Calculations on W on Ga's site with added H near the interface of amorphous SiO2 on amorphous InGaZnO4 (model 2) (at a depth of 2.5 Å in amorphous InGaZnO4 from interface 1) with HSE06 (remark: one site in one model; includes a wider rearrangement of the stack; the passivant doesn't stay bonded at the defect; binding against interstitial H probably comes from the glass's unlike sites, not an attraction; an unsure charge correction; its depth differs with its charge; not checked against measurements) yield a H dissociation energy to interstitial H 5.0 Å into a-InGaZnO4, E_F at mid-gap of a-InGaZnO4 of 0.72 eV.